Simulation summary

Compound	Space group	System	Functional	Remark	Total spin magnetic moment of the cell [Bohr magnetons]	max. atomic spin moment ms [Bohr magnetons]
H2ZnSiO4	Pm, no. 6	aluminum atom occupying a silicon lattice site, substitution level 1/4	WC	doubtful: the moment doesn't fit the electron count, so bands are partly filled on this k-mesh	0.730	0.136